Relaxed structures from a DFT study of trisilylamine adsorbed on aminated monoclinic HfO2(001), with 3.8 bridging NH2 and 3.8 bridging OH per nm²

They can include metastable forms and reference structures, such as a clean host or a free molecule. Learned potentials proposed many of the starting structures, and made any amorphous part.

A slab (H33Hf32N9O64Si3), relaxed in r2SCAN+rVV10 with the first 40 atoms held:
141
Lattice="10.179 0 0 0 10.3684 0 0 0 33" pbc="T T F"
H 4.284 1.05 5.001
H 9.373 1.047 5
H 4.287 6.232 5
H 9.374 6.232 5.001
H 3.098 2.048 5.49
H 8.188 2.046 5.488
H 3.101 7.231 5.486
H 8.187 7.23 5.488
N 3.767 1.36 5.815
N 8.857 1.359 5.814
N 3.769 6.543 5.813
N 8.856 6.543 5.814
O 4.429 3.962 6.258
O 9.518 3.962 6.258
O 4.428 9.146 6.258
O 9.518 9.146 6.258
H 0.518 0.019 6.366
H 5.608 0.019 6.365
H 0.519 5.203 6.365
H 5.607 5.203 6.369
O 1.145 0.739 6.639
O 6.234 0.739 6.64
O 1.146 5.925 6.638
O 6.234 5.923 6.642
Hf 2.993 4.974 7.156
Hf 8.082 4.974 7.157
Hf 2.992 10.159 7.157
Hf 8.082 10.158 7.157
Hf 5.071 2.413 7.383
Hf 10.161 2.412 7.382
Hf 5.071 7.597 7.383
Hf 10.16 7.596 7.383
O 1.775 3.385 7.637
O 6.864 3.384 7.637
O 1.775 8.568 7.637
O 6.864 8.569 7.637
O 3.574 1.24 8.471
O 8.664 1.239 8.471
O 3.574 6.424 8.47
O 8.663 6.423 8.471
O 4.039 3.896 8.77
O 9.128 3.895 8.768
O 4.042 9.082 8.774
O 9.128 9.084 8.775
O 0.775 1.697 9.337
O 5.876 1.686 9.328
O 0.779 6.882 9.332
O 5.871 6.874 9.325
Hf 2.466 2.773 9.653
Hf 7.558 2.771 9.656
Hf 2.463 7.965 9.656
Hf 7.55 7.965 9.656
Hf 4.707 0.219 10.114
Hf 9.788 0.221 10.119
Hf 4.692 5.408 10.103
Hf 9.789 5.404 10.103
O 1.327 4.306 10.354
O 6.402 4.29 10.361
O 1.328 9.501 10.356
O 6.417 9.488 10.379
O 3.132 1.331 11.049
O 3.124 6.517 11.043
O 8.217 6.518 11.033
O 8.206 1.332 11.086
O 3.622 3.836 11.323
O 8.711 3.829 11.313
O 3.629 9.025 11.328
O 8.716 9.03 11.326
O 0.329 0.85 12.034
O 5.439 0.873 12.022
O 0.327 6.032 12.013
O 5.43 6.052 11.995
Hf 7.15 4.955 12.237
Hf 2.049 4.942 12.26
Hf 2.066 10.132 12.272
Hf 7.155 10.133 12.298
Hf 4.272 2.392 12.713
Hf 9.359 2.388 12.737
Hf 4.286 7.58 12.712
Hf 9.393 7.603 12.704
O 0.877 3.452 13.01
O 0.942 8.604 12.978
O 6.002 8.625 13.001
O 5.958 3.492 13.054
O 2.709 1.277 13.612
O 2.712 6.448 13.602
O 7.814 6.463 13.575
O 7.747 1.271 13.732
O 3.174 3.931 13.89
O 8.256 3.944 13.852
O 3.21 9.126 13.909
O 8.316 9.129 13.902
O 4.957 1.814 14.74
O 10.006 1.851 14.743
O 4.972 6.963 14.715
O 10.066 7.008 14.732
Hf 6.722 2.803 14.949
Hf 6.782 7.906 14.933
Hf 1.658 2.756 14.977
Hf 1.706 7.922 14.958
Hf 3.754 5.379 15.22
Hf 8.855 5.403 15.165
Hf 3.73 0.227 15.268
Hf 8.881 0.215 15.319
O 0.544 9.626 15.553
O 5.598 9.564 15.616
O 5.622 4.447 15.716
O 0.532 4.464 15.675
H 1.134 10.351 15.916
H 1.158 5.176 15.978
H 6.259 5.173 15.992
H 6.17 10.235 16.04
O 2.207 1.198 16.099
O 7.401 6.349 16.092
O 2.333 6.395 16.131
O 7.272 1.216 16.349
N 8.12 3.781 16.443
N 2.985 3.79 16.54
N 8.054 8.902 16.489
N 2.941 9 16.569
H 8.93 3.216 16.677
H 8.794 8.237 16.69
H 3.662 3.1 16.847
H 3.601 8.316 16.922
H 9.332 0.82 17.182
H 4.427 1.07 17.163
H 7.711 4.092 17.318
H 2.477 4.081 17.369
H 7.603 9.059 17.384
H 2.384 9.299 17.362
Si 7.874 1.319 17.966
Si 4.948 0.969 18.562
H 8.741 2.359 18.588
H 7.898 0.026 18.693
N 6.321 1.963 18.695
H 5.262 9.896 18.744
H 6.947 4.521 19.05
H 3.818 1.379 19.427
Si 6.396 3.324 19.747
H 5.024 3.662 20.207
H 7.25 3.091 20.94

A slab (H33Hf32N9O64Si3), relaxed in r2SCAN+rVV10 with the first 40 atoms held:
141
Lattice="10.179 0 0 0 10.3684 0 0 0 33" pbc="T T F"
H 4.284 1.05 5.001
H 9.373 1.047 5
H 4.287 6.232 5
H 9.374 6.232 5.001
H 3.098 2.048 5.49
H 8.188 2.046 5.488
H 3.101 7.231 5.486
H 8.187 7.23 5.488
N 3.767 1.36 5.815
N 8.857 1.359 5.814
N 3.769 6.543 5.813
N 8.856 6.543 5.814
O 4.429 3.962 6.258
O 9.518 3.962 6.258
O 4.428 9.146 6.258
O 9.518 9.146 6.258
H 0.518 0.019 6.366
H 5.608 0.019 6.365
H 0.519 5.203 6.365
H 5.607 5.203 6.369
O 1.145 0.739 6.639
O 6.234 0.739 6.64
O 1.146 5.925 6.638
O 6.234 5.923 6.642
Hf 2.993 4.974 7.156
Hf 8.082 4.974 7.157
Hf 2.992 10.159 7.157
Hf 8.082 10.158 7.157
Hf 5.071 2.413 7.383
Hf 10.161 2.412 7.382
Hf 5.071 7.597 7.383
Hf 10.16 7.596 7.383
O 1.775 3.385 7.637
O 6.864 3.384 7.637
O 1.775 8.568 7.637
O 6.864 8.569 7.637
O 3.574 1.24 8.471
O 8.664 1.239 8.471
O 3.574 6.424 8.47
O 8.663 6.423 8.471
O 4.039 3.896 8.77
O 9.128 3.895 8.768
O 4.042 9.082 8.774
O 9.128 9.084 8.775
O 0.775 1.697 9.337
O 5.876 1.686 9.328
O 0.779 6.882 9.332
O 5.871 6.874 9.325
Hf 2.466 2.773 9.653
Hf 7.558 2.771 9.656
Hf 2.463 7.965 9.656
Hf 7.55 7.965 9.656
Hf 4.707 0.219 10.114
Hf 9.788 0.221 10.119
Hf 4.692 5.408 10.102
Hf 9.789 5.403 10.103
O 1.327 4.306 10.354
O 6.402 4.289 10.36
O 1.328 9.501 10.356
O 6.417 9.488 10.379
O 3.132 1.331 11.049
O 3.124 6.517 11.043
O 8.218 6.518 11.033
O 8.206 1.332 11.086
O 3.622 3.835 11.323
O 8.711 3.829 11.313
O 3.629 9.025 11.327
O 8.716 9.03 11.326
O 0.329 0.849 12.034
O 5.439 0.873 12.022
O 0.327 6.031 12.013
O 5.43 6.052 11.995
Hf 7.15 4.955 12.236
Hf 2.049 4.942 12.26
Hf 2.066 10.132 12.272
Hf 7.155 10.133 12.298
Hf 4.272 2.391 12.713
Hf 9.359 2.388 12.736
Hf 4.286 7.579 12.712
Hf 9.393 7.603 12.704
O 0.877 3.452 13.009
O 0.942 8.603 12.978
O 6.002 8.625 13.001
O 5.958 3.492 13.053
O 2.709 1.277 13.611
O 2.712 6.448 13.601
O 7.814 6.462 13.575
O 7.747 1.271 13.731
O 3.174 3.931 13.889
O 8.256 3.944 13.851
O 3.21 9.126 13.909
O 8.316 9.128 13.901
O 4.957 1.814 14.74
O 10.005 1.851 14.742
O 4.972 6.963 14.714
O 10.066 7.008 14.732
Hf 6.722 2.802 14.949
Hf 6.782 7.906 14.933
Hf 1.658 2.756 14.976
Hf 1.706 7.921 14.957
Hf 3.754 5.378 15.22
Hf 8.855 5.403 15.164
Hf 3.729 0.227 15.268
Hf 8.881 0.215 15.319
O 0.544 9.625 15.552
O 5.598 9.564 15.615
O 5.623 4.447 15.716
O 0.533 4.464 15.674
H 1.134 10.351 15.916
H 1.158 5.176 15.978
H 6.26 5.172 15.992
H 6.17 10.234 16.039
O 2.206 1.197 16.098
O 7.401 6.349 16.092
O 2.333 6.395 16.131
O 7.272 1.215 16.348
N 8.121 3.781 16.441
N 2.985 3.789 16.54
N 8.053 8.902 16.489
N 2.941 8.999 16.569
H 8.931 3.216 16.676
H 8.794 8.237 16.69
H 3.662 3.099 16.846
H 3.601 8.316 16.922
H 9.332 0.821 17.181
H 4.418 1.067 17.166
H 7.712 4.091 17.317
H 2.478 4.08 17.369
H 7.603 9.059 17.384
H 2.383 9.298 17.361
Si 7.874 1.318 17.965
Si 4.95 0.959 18.561
H 8.739 2.36 18.588
H 7.901 0.025 18.693
N 6.318 1.958 18.693
H 5.272 9.887 18.73
H 6.923 4.524 19.031
H 3.822 1.357 19.435
Si 6.381 3.328 19.734
H 5.005 3.657 20.189
H 7.236 3.111 20.93

A slab (H33Hf32N9O64Si3), relaxed in r2SCAN+rVV10 with the first 40 atoms held:
141
Lattice="10.179 0 0 0 10.3684 0 0 0 33" pbc="T T F"
H 4.284 1.05 5.001
H 9.373 1.047 5
H 4.287 6.232 5
H 9.374 6.232 5.001
H 3.098 2.048 5.49
H 8.188 2.046 5.488
H 3.101 7.231 5.486
H 8.187 7.23 5.488
N 3.767 1.36 5.815
N 8.857 1.359 5.814
N 3.769 6.543 5.813
N 8.856 6.543 5.814
O 4.429 3.962 6.258
O 9.518 3.962 6.258
O 4.428 9.146 6.258
O 9.518 9.146 6.258
H 0.518 0.019 6.366
H 5.608 0.019 6.365
H 0.519 5.203 6.365
H 5.607 5.203 6.369
O 1.145 0.739 6.639
O 6.234 0.739 6.64
O 1.146 5.925 6.638
O 6.234 5.923 6.642
Hf 2.993 4.974 7.156
Hf 8.082 4.974 7.157
Hf 2.992 10.159 7.157
Hf 8.082 10.158 7.157
Hf 5.071 2.413 7.383
Hf 10.161 2.412 7.382
Hf 5.071 7.597 7.383
Hf 10.16 7.596 7.383
O 1.775 3.385 7.637
O 6.864 3.384 7.637
O 1.775 8.568 7.637
O 6.864 8.569 7.637
O 3.574 1.24 8.471
O 8.664 1.239 8.471
O 3.574 6.424 8.47
O 8.663 6.423 8.471
O 4.038 3.897 8.774
O 9.128 3.897 8.773
O 4.039 9.082 8.774
O 9.128 9.081 8.775
O 0.783 1.689 9.326
O 5.872 1.69 9.329
O 0.783 6.873 9.327
O 5.871 6.875 9.328
Hf 2.464 2.776 9.656
Hf 7.554 2.776 9.656
Hf 2.464 7.96 9.656
Hf 7.552 7.961 9.657
Hf 4.7 0.222 10.111
Hf 9.788 0.223 10.11
Hf 4.697 5.407 10.109
Hf 9.787 5.407 10.109
O 1.319 4.298 10.369
O 6.409 4.299 10.367
O 1.32 9.484 10.367
O 6.411 9.485 10.371
O 3.129 1.333 11.046
O 3.128 6.518 11.045
O 8.217 6.518 11.045
O 8.216 1.333 11.05
O 3.623 3.84 11.33
O 8.714 3.838 11.328
O 3.625 9.024 11.33
O 8.715 9.025 11.332
O 0.342 0.87 12.011
O 5.43 0.868 12.017
O 0.339 6.054 12.012
O 5.429 6.052 12.012
Hf 2.054 4.948 12.267
Hf 7.146 4.949 12.264
Hf 2.057 10.132 12.267
Hf 7.15 10.136 12.274
Hf 4.283 2.4 12.719
Hf 9.376 2.4 12.722
Hf 4.289 7.585 12.719
Hf 9.379 7.59 12.719
O 0.888 3.47 13.036
O 5.978 3.467 13.031
O 0.898 8.646 13.027
O 5.988 8.647 13.029
O 2.705 1.276 13.611
O 7.797 1.28 13.623
O 2.711 6.459 13.609
O 7.8 6.464 13.606
O 3.185 3.937 13.901
O 8.274 3.941 13.893
O 3.19 9.123 13.9
O 8.286 9.133 13.908
O 10.051 1.816 14.744
O 4.962 7 14.749
O 10.056 6.997 14.748
O 4.955 1.819 14.751
Hf 1.679 2.755 14.989
Hf 6.759 2.76 14.979
Hf 1.684 7.935 14.981
Hf 6.77 7.94 14.976
Hf 3.751 0.211 15.226
Hf 3.75 5.395 15.225
Hf 8.842 5.398 15.216
Hf 8.842 0.222 15.252
O 0.519 4.445 15.7
O 5.613 4.456 15.683
O 0.528 9.621 15.676
O 5.613 9.632 15.681
H 1.141 5.162 15.994
H 6.236 5.177 15.972
H 1.144 10.339 15.98
H 6.233 10.354 15.974
O 2.313 1.219 16.14
O 7.373 1.218 16.148
O 2.315 6.405 16.137
O 7.404 6.403 16.13
N 8.063 3.823 16.537
N 2.983 3.819 16.557
N 2.987 9.003 16.558
N 8.066 8.99 16.552
H 3.653 3.13 16.879
H 8.728 3.136 16.871
H 3.652 8.309 16.879
H 8.739 8.3 16.866
H 7.53 4.139 17.338
H 9.791 1.177 17.401
H 2.466 4.123 17.373
H 7.52 9.246 17.366
H 2.464 9.301 17.372
H 5.691 2.384 18.036
H 6.31 0.105 18.642
Si 9.407 1.012 18.837
Si 6.396 1.532 19.028
H 9.149 9.946 19.09
N 8.055 1.988 19.278
H 9.554 4.158 19.452
H 0.398 1.468 19.628
H 7.173 4.378 19.846
Si 8.363 3.513 20.056
H 5.679 1.712 20.321
H 8.591 3.359 21.515

A slab (H33Hf32N9O64Si3), relaxed in r2SCAN+rVV10 with the first 40 atoms held:
141
Lattice="10.179 0 0 0 10.3684 0 0 0 33" pbc="T T F"
H 4.284 1.05 5.001
H 9.373 1.047 5
H 4.287 6.232 5
H 9.374 6.232 5.001
H 3.098 2.048 5.49
H 8.188 2.046 5.488
H 3.101 7.231 5.486
H 8.187 7.23 5.488
N 3.767 1.36 5.815
N 8.857 1.359 5.814
N 3.769 6.543 5.813
N 8.856 6.543 5.814
O 4.429 3.962 6.258
O 9.518 3.962 6.258
O 4.428 9.146 6.258
O 9.518 9.146 6.258
H 0.518 0.019 6.366
H 5.608 0.019 6.365
H 0.519 5.203 6.365
H 5.607 5.203 6.369
O 1.145 0.739 6.639
O 6.234 0.739 6.64
O 1.146 5.925 6.638
O 6.234 5.923 6.642
Hf 2.993 4.974 7.156
Hf 8.082 4.974 7.157
Hf 2.992 10.159 7.157
Hf 8.082 10.158 7.157
Hf 5.071 2.413 7.383
Hf 10.161 2.412 7.382
Hf 5.071 7.597 7.383
Hf 10.16 7.596 7.383
O 1.775 3.385 7.637
O 6.864 3.384 7.637
O 1.775 8.568 7.637
O 6.864 8.569 7.637
O 3.574 1.24 8.471
O 8.664 1.239 8.471
O 3.574 6.424 8.47
O 8.663 6.423 8.471
O 4.039 3.897 8.773
O 9.127 3.897 8.774
O 4.039 9.082 8.774
O 9.128 9.082 8.775
O 0.782 1.691 9.329
O 5.872 1.69 9.329
O 0.781 6.875 9.328
O 5.872 6.875 9.328
Hf 2.465 2.775 9.656
Hf 7.553 2.776 9.657
Hf 2.463 7.961 9.656
Hf 7.553 7.961 9.658
Hf 4.699 0.222 10.112
Hf 9.789 0.223 10.111
Hf 4.698 5.407 10.108
Hf 9.785 5.407 10.109
O 1.32 4.299 10.366
O 6.408 4.298 10.37
O 1.324 9.489 10.365
O 6.41 9.484 10.372
O 8.217 1.333 11.05
O 3.128 6.517 11.043
O 8.216 6.518 11.047
O 3.127 1.332 11.051
O 3.624 3.836 11.327
O 8.712 3.839 11.331
O 3.627 9.024 11.329
O 8.714 9.025 11.333
O 0.339 0.867 12.018
O 5.43 0.869 12.018
O 0.337 6.049 12.012
O 5.429 6.053 12.013
Hf 2.057 4.95 12.261
Hf 7.144 4.947 12.27
Hf 2.058 10.133 12.27
Hf 7.149 10.135 12.274
Hf 4.283 2.399 12.723
Hf 9.373 2.4 12.723
Hf 4.294 7.591 12.717
Hf 9.376 7.585 12.719
O 0.889 3.469 13.032
O 5.975 3.468 13.038
O 0.906 8.63 13.009
O 5.991 8.649 13.032
O 2.703 1.278 13.623
O 7.795 1.278 13.619
O 2.717 6.463 13.602
O 7.797 6.461 13.612
O 3.184 3.942 13.891
O 8.272 3.939 13.901
O 3.196 9.132 13.899
O 8.284 9.128 13.911
O 4.968 7.003 14.749
O 10.056 6.99 14.743
O 4.947 1.822 14.764
O 10.042 1.827 14.751
Hf 1.671 2.765 14.978
Hf 6.761 2.756 14.989
Hf 1.685 7.926 14.964
Hf 6.772 7.944 14.988
Hf 3.74 0.215 15.246
Hf 8.838 0.223 15.246
Hf 3.759 5.398 15.213
Hf 8.841 5.395 15.225
O 0.529 9.618 15.625
O 0.526 4.451 15.698
O 5.619 4.455 15.698
O 5.603 9.63 15.686
H 1.136 10.338 15.939
H 1.152 5.168 15.988
H 6.242 5.173 15.992
H 6.22 10.351 15.987
O 2.274 1.223 16.149
O 7.376 1.221 16.143
O 2.32 6.395 16.13
O 7.411 6.41 16.141
N 2.999 3.816 16.533
N 2.955 8.987 16.542
N 8.077 3.815 16.556
N 8.07 9.008 16.568
H 3.692 3.14 16.832
H 8.749 3.119 16.86
H 3.615 8.303 16.893
H 8.731 8.312 16.89
H 2.411 9.308 17.334
H 2.505 4.115 17.366
H 7.565 4.108 17.38
H 7.551 9.316 17.383
H 9.971 0.828 17.544
H 4.321 0.727 17.9
H 0.895 2.8 18.402
Si 0.529 1.399 18.705
Si 3.536 1.11 19.108
N 1.921 0.478 19.177
H 3.507 2.588 19.193
H 0.377 8.763 19.515
H 9.737 1.376 19.832
H 2.765 8.428 19.785
Si 1.636 9.357 20.034
H 4.272 0.558 20.276
H 1.499 9.57 21.497
